Calculated properties

r2SCAN run on AgCu3 (space group P4/mmm, no. 123), aluminum dissolved at low concentration (remark: it replaces Ag) finished: heat of solution at saturation = 0.01 eV, change of volume = -3.2 Å³ per solute atom
r2SCAN run on B2 AuSc, niobium dissolved at low concentration (remark: it replaces Sc) finished: heat of solution at saturation = 0.91 eV, change of volume = -3.7 Å³ per solute atom, solute moment = 1.5 μB
r2SCAN run on MnHfSb2 (space group P-3m1, no. 164), tungsten dissolved at low concentration (remark: it replaces Mn) finished: heat of solution at saturation = 1.68 eV, change of volume = -2.3 Å³ per solute atom, solute moment = 1.2 μB
r2SCAN run on Rh3La4 (space group I-43d, no. 220), manganese dissolved at low concentration (remark: it replaces La) finished: heat of solution at saturation = 0.96 eV, change of volume = -16.4 Å³ per solute atom, solute moment = 4.2 μB
r2SCAN run on Ir2Y2O7 (space group Fd-3m, no. 227), silicon dissolved at low concentration (remark: it replaces Ir) finished: heat of solution at saturation = 1.59 eV, change of volume = -8.6 Å³ per solute atom
r2SCAN run on Pt2LuSi (space group Pnma, no. 62), phosphorus dissolved at low concentration (remark: it replaces Si) finished: heat of solution at saturation = 0.48 eV, change of volume = -0.5 Å³ per solute atom
r2SCAN run on NiGe2 (space group Cmce, no. 64), phosphorus dissolved at low concentration (remark: it replaces Ge) finished: heat of solution at saturation = 0.64 eV, change of volume = -1.7 Å³ per solute atom
r2SCAN run on TaW3 (space group Fm-3m), dilute Sn solute (remark: it replaces W) finished: heat of solution at saturation = 1.73 eV, change of volume = 4.6 Å³ per solute atom
r2SCAN run on Pd16S7 (space group I-43m), dilute Si solute (remark: it replaces S) finished: heat of solution at saturation = 1.23 eV, change of volume = 0.8 Å³ per solute atom
r2SCAN run on C49-TiSi2, dilute substitutional boron on the silicon site finished: heat of solution at saturation = 1.18 eV, change of volume = -6.9 Å³ per solute atom
r2SCAN run on L10 FePt (space group P4/mmm), dilute Ir solute (remark: it replaces Pt) finished: heat of solution at saturation = 0.26 eV, change of volume = -0.8 Å³ per solute atom, solute moment = 0.6 μB
r2SCAN run on Fe2Sc3Si3 (space group Cmcm, no. 63), dilute substitutional boron on the silicon site finished: heat of solution at saturation = 0.89 eV, change of volume = -9.1 Å³ per solute atom
r2SCAN run on Sn2Ag2Ba (space group I4/mmm, no. 139), manganese dissolved at low concentration (remark: it replaces Ag) finished: heat of solution at saturation = 0.16 eV, change of volume = -0.3 Å³ per solute atom, solute moment = 4.2 μB
r2SCAN run on CoTiAs (space group Pnma, no. 62), silicon dissolved at low concentration (remark: it replaces As) finished: heat of solution at saturation = 0.15 eV, change of volume = -1.4 Å³ per solute atom
r2SCAN run on epsilon-Al8Fe5, copper dissolved at low concentration (remark: it replaces Al) finished: heat of solution at saturation = -0.20 eV, change of volume = -1.7 Å³ per solute atom
r2SCAN run on Mn2Ge (space group P63/mmc, no. 194), dilute substitutional boron on the germanium site finished: heat of solution at saturation = 1.26 eV, change of volume = -9.8 Å³ per solute atom, solute moment = 0.1 μB